DFT results

| formula | method | r(Ti–Cl) within the adsorbate [Å] |
|---|---|---|
| Ti(N(CH3)2)2(NH)Cl adsorbed on N/Ti-terminated TiN(100) | rev-vdW-DF2 | 2.46 |